First-principles data

low-density a-InGaZnO4 (ρ = 5.24 g/cm³), O atom (neighbours Ga at 1.94 Å (which has 5 O), Zn at 1.97 Å (4 O), Zn at 2.09 Å (4 O), In at 2.16 Å (5 O)), defect-free, quenched sample 1, 1 eV broadening, energy scale calibrated to ZnO's measured peak / r²SCAN with a full core hole (remark: such values missed their lab check; a learned potential made the glass) / onset energy of the oxygen K-edge NEXAFS spectrum at the 0.25 Mb level 531.95 eV / intensity-weighted mean energy of the O K-edge absorption (528–548 eV) 538.84 eV / energy of the 1st of 3 peaks in the oxygen K-edge X-ray absorption spectrum 534.2 eV / energy position of oxygen K-edge XANES peak 2 of 3 537.4 eV / O K-edge absorption peak energy (3rd of 3 peaks) 541.5 eV
amorphous mixed oxide of indium, gallium and zinc in the atomic proportions 3:1:1, O atom (neighbours In at 2.09 Å (which has 5 O), In at 2.17 Å (5 O), In at 2.19 Å (5 O); 2.44 Å from the defect) at an O vacancy (charge +2; the missing O was bonded to 4 In; nearest metals In at 2.3 Å, In at 2.4 Å, In at 2.5 Å, In at 2.6 Å and In at 3.6 Å), 1 eV broadening, energy scale calibrated to ZnO's measured peak / r²SCAN with a full core hole (remark: such values missed their lab check; a learned potential made the glass) / onset energy of the oxygen K-edge NEXAFS spectrum at the 0.25 Mb level 530.99 eV / intensity-weighted mean energy of the O K-edge absorption (528–548 eV) 537.80 eV / energy of the 1st of 3 peaks in the oxygen K-edge X-ray absorption spectrum 532.3 eV / energy position of oxygen K-edge XANES peak 2 of 3 536.5 eV / O K-edge absorption peak energy (3rd of 3 peaks) 545.1 eV
amorphous indium-gallium oxide (3:1 In:Ga), O atom (of a hydroxyl; neighbours In at 2.21 Å (which has 6 O), In at 2.25 Å (6 O), In at 2.41 Å (7 O); H at 0.973 Å; 0.97 Å from the defect) at interstitial H (charge +1; as a hydroxyl; nearest metals In at 2.7 Å, In at 2.8 Å, In at 2.8 Å, Ga at 3.0 Å and In at 3.2 Å), 1 eV broadening, energy scale calibrated to ZnO's measured peak / r²SCAN with a full core hole (remark: such values missed their lab check; a learned potential made the glass; includes a lasting rearrangement of the glass) / onset energy of the oxygen K-edge NEXAFS spectrum at the 0.25 Mb level 533.53 eV / intensity-weighted mean energy of the O K-edge absorption (528–548 eV) 539.02 eV / energy of the 1st of 2 peaks in the oxygen K-edge X-ray absorption spectrum 535.7 eV / energy position of oxygen K-edge XANES peak 2 of 2 540.0 eV
amorphous indium-zinc oxide (1:1 In:Zn), hydroxyl's O at interstitial H (charge +1) / LAK with a full core hole on r²SCAN geometries (remark: such values missed their lab check; a learned potential made the glass; some sites aren't minima in HSE06; most sites include a lasting rearrangement of the glass) / average O K-edge XAS onset for the 3 atoms with 1 In and 2 Zn nearest neighbors (σ_abs = 0.25 Mb, 1 eV broadening, calibrated against the measured peak of ZnO) 533.57 eV / mean O K-edge absorption onset over the 3 sites bonded to 3 Zn (cross-section threshold 0.25 Mb, 1 eV broadening, calibrated to the measured ZnO peak) 533.40 eV / O K-edge NEXAFS centroid position (528 to 548 eV, broadened by 1 eV, energy axis calibrated on the experimental ZnO peak, mean of 15 absorbing sites) 539.32 eV / minimum over 15 sites of the intensity-weighted mean energy of the O K-edge absorption in the 528–548 eV range, with 1 eV broadening and calibration to the measured ZnO peak 538.74 eV / O K-edge XANES centroid energy (max. of 15 sites, range 528–548 eV, broadening 1 eV, calibrated to the expt. ZnO peak) 539.71 eV / 1σ spread of the O K-edge absorption centroid over 15 sites 0.26 eV
amorphous mixed oxide of indium, gallium and zinc in the atomic proportions 4:1:1, O atom (neighbours In at 2.12 Å (which has 5 O), In at 2.15 Å (5 O), In at 2.17 Å (5 O), In at 2.20 Å (5 O)), defect-free, quenched sample 1, 1 eV broadening, energy scale calibrated to ZnO's measured peak / r²SCAN with a full core hole (remark: such values missed their lab check; a learned potential made the glass) / onset energy of the oxygen K-edge NEXAFS spectrum at the 0.25 Mb level 531.80 eV / intensity-weighted mean energy of the O K-edge absorption (528–548 eV) 538.52 eV / energy of the 1st of 3 peaks in the oxygen K-edge X-ray absorption spectrum 533.5 eV / energy position of oxygen K-edge XANES peak 2 of 3 539.8 eV / O K-edge absorption peak energy (3rd of 3 peaks) 547.0 eV